Calculated properties

crystal & space group & system & functional & remark & highest-frequency Γ mode without LO–TO splitting [cm^-1] \\
\hline
boron iodide (BI$_3$) & P6$_3$/m & at p = 2 GPa & vdW-DF-C09 & without LO-TO splitting & 681 \\
Ba2 La1 O6 Ru1 & P$\bar{1}$ & +0.5% biaxial strain parallel to (100) & MACE-MPA-0+D3(BJ) (machine-learned potential) & not the ground state; without LO-TO splitting & 716 \\
Ga2 La1 Zn1 & R$\bar{3}$m & - & PET-OMAD-S (machine-learned potential) & without LO-TO splitting & 201 \\
Cd1 In2 O6 Sn1 & R$\bar{3}$ & - & DFT-PBEsol & without LO-TO splitting & 636 \\
Mg1 Pb1 S1 Se1 & P1 & - & DFT-r2SCAN & without LO-TO splitting & 366 \\
Ag2 La2 Si1 Sn1 & P3m1 & - & PET-OMat-S (machine-learned potential) & without LO-TO splitting & 221 \\
Cd3 Mg2 S5 & R3m & +0.75% biaxial strain parallel to (0001) & DFT-PBEsol & without LO-TO splitting & 380 \\
InGaAl2N4 & P-42m & at 10 GPa & DFT-PBEsol & without LO-TO splitting & 708 \\
Al1 In1 N4 Sc2 & C2/m & uniaxially strained by -1.6% along [100] & PET-MAD-S 1.6 (machine-learned potential) & without LO-TO splitting & 693 \\
I1 La1 O4 Sc2 & P4/mmm & - & DFT-HSE06 & without LO-TO splitting & 565 \\
PNO2F6 & Cmmm & at 0.5 GPa & SevenNet-0+D3(BJ) (machine-learned potential) & without LO-TO splitting & 2470 \\
Co1 Pd3 & P4/mmm & +1% biaxial strain parallel to (001) & DFT-HSE06 & without LO-TO splitting & 238 \\
Hg2 Se3 Te1 Zn2 & P$\bar{4}$m2 & - & PET-OMat-S (machine-learned potential) & without LO-TO splitting & 194 \\
MgZn3S2Te2 & C2 & +0.8% uniaxial strain along [100] & PET-OMat-S (machine-learned potential) & without LO-TO splitting & 332 \\
Ni2 Ru3 & R$\bar{3}$m & - & DFT-PBEsol & without LO-TO splitting & 255 \\
Cr1 Cu1 Nb2 & Fm$\bar{3}$m & - & PET-OMAD-S (machine-learned potential) & without LO-TO splitting & 219 \\
Ca1 La1 Ni2 Si4 & Amm2 & - & DFT-r2SCAN & without LO-TO splitting & 389 \\
Co1 Ir1 Si2 Sr1 & I$\bar{4}$m2 & - & DFT-HSE06 & without LO-TO splitting & 422 \\
PbSn2Te3 & P-3m1 & - & PET-OMAD-S (machine-learned potential) & without LO-TO splitting & 129 \\
Ag2 Cd1 S1 Sn1 Te3 & Cm & uniaxially strained by -1% along [010] & DFT-r2SCAN & without LO-TO splitting & 295 \\
CrB-type scandium monosilicide & Cmcm & uniaxial [010] strain of -3%, laterally clamped & HISS & without LO-TO splitting & 432 \\
Hf3 O8 Zr1 & P2/m & - & DFT-PBEsol & without LO-TO splitting & 792 \\
Ca1 Ga3 Li1 Ru1 & R3m & -1.5% biaxial strain parallel to (0001) & DFT-PBEsol & without LO-TO splitting & 340 \\
As1 Bi2 N1 & P4/mmm & - & HISS & without LO-TO splitting & 121 \\